DFT results

1. La5YO9 (P31m): OFR2 volume 15.5 Å3/atom